## BaSrMgPd(112̄0) surface in R3m, film thickness 6.9 Å
HSE results
calculated E_g: 0.0 eV